| Crystal | Space group | Case | Theory | Remark | Energy of formation [eV] |
|---|---|---|---|---|---|
| rhombohedral Ge₇Si₃ | R3m, no. 160 | neutral vacant germanium site (site 4 of 7), 30-atom cell, Ge-rich | PBE | doubtful | 2.44 |
| tetragonal AlIn₂As₃ | I4̄m2, no. 119 | neutral vacant indium site, 30-atom cell, from the pure elements | optB88-vdW | doubtful: it includes the strain energy of another functional's geometry | 2.82 |
| tetragonal Zn₃MgO₄ | I4̄2m, no. 121 | neutral magnesium-on-zinc antisite (site 1 of 2), 32-atom cell, from the pure elements | SevenNet-l3i5 (machine-learned potential) | - | -2.35 |
| rhombohedral Si₂GeSn | R3m, no. 160 | neutral native germanium interstitial, 52-atom cell, from the pure elements | r2SCAN | doubtful | 3.49 |
| orthorhombic V₂TiHfO₈ | Cmm2, no. 35 | neutral titanium-on-vanadium antisite (site 1 of 2), 24-atom cell, from the pure elements | PBEsol | - | -1.96 |
| orthorhombic ZnPt₃O₆ | Cmmm, no. 65 | neutral vacant platinum site (4-fold site), 30-atom cell, from the pure elements | PBEsol | doubtful | 2.54 |
| tetragonal ZrHfBa₂O₆ | P4/mmm, no. 123 | neutral hafnium-on-barium antisite, 30-atom cell, from the pure elements | SevenNet-l3i5 (machine-learned potential) | - | 4.27 |
| hexagonal MoTaS₄ | P6̄m2, no. 187 | neutral vacant tantalum site, under +1% of biaxial strain in the (0001) plane, 24-atom cell, from the pure elements | r2SCAN+rVV10 | doubtful: it includes the strain energy of another functional's geometry | 5.73 |
| monoclinic Al₂Ga₂AsSb₃ | Pm, no. 6 | neutral vacant antimony site (site 3 of 3), 32-atom cell, from the pure elements | LDA | - | 2.61 |
| cubic PdPtSi | F4̄3m, no. 216 | neutral native silicon interstitial, 24-atom cell, from the pure elements | PBE | - | 1.77 |
| tetragonal Ba₄KSb₃O | I4/mcm, no. 140 | neutral native barium interstitial, 36-atom cell, from the pure elements | PBE | - | 1.44 |
| SnPtS4 | P3m1 | neutral Pt-on-S antisite (site 4 of 4), 24-atom cell, from the pure elements | PET-OMAD-S (machine-learned potential) | doubtful: it includes the strain energy of another functional's geometry | 2.04 |
| monoclinic Al₄SiO₈ | C2/m, no. 12 | neutral vacant aluminum site (4-fold site), 26-atom cell, from the pure elements | SevenNet-l3i5 (machine-learned potential) | - | 11.51 |
| Ba3HfZr2O9 | P2/m | neutral Hf-on-Zr antisite, 30-atom cell, from the pure elements | PBE | doubtful: it includes the strain energy of another functional's geometry | -0.13 |
| SnZnSe2 | R3m | neutral Sn vacancy, 28-atom cell, from the pure elements | LDA | doubtful: it includes the strain energy of another functional's geometry | 1.69 |
| tetragonal Pt₂ThSi₂ | P4/nmm, no. 129 | neutral native silicon interstitial, 30-atom cell, from the pure elements | PBEsol | - | 3.39 |
| CrFeB4 | P-6m2 | neutral B vacancy (site 1 of 2), 24-atom cell, from the pure elements | LDA | doubtful: it includes the strain energy of another functional's geometry | 2.91 |
| RhAl2 | P4/mmm | neutral N interstitial, 24-atom cell, Al-rich | r2SCAN+rVV10 | doubtful: it includes the strain energy of another functional's geometry | -1.43 |
| monoclinic SnGe₅N₈ | Pm, no. 6 | neutral native tin interstitial, 28-atom cell, from the pure elements | PBEsol | - | 2.68 |
| CoAl2O4 | Fd-3m | neutral O vacancy, 56-atom cell, from the pure elements | PBEsol | - | 5.87 |
| orthorhombic PtRuO₄ | Cmmm, no. 65 | neutral vacant oxygen site (next to 1 Pt and 2 Ru), 24-atom cell, from the pure elements | PBEsol | - | 2.90 |
| cubic TiZr₃C₄ | Pm3̄m, no. 221 | neutral vacant titanium site, 32-atom cell, from the pure elements | LDA | - | 8.56 |
| tetragonal Nb₂TaC₃ | I4/mmm, no. 139 | neutral vacant carbon site (next to 5 Nb and 1 Ta), 30-atom cell, from the pure elements | r2SCAN | - | 0.53 |
| rhombohedral KBiS₂ (potassium bismuth sulfide) | R3̄m, no. 166 | neutral vacant bismuth site, 28-atom cell, from the pure elements | PBEsol | - | 4.85 |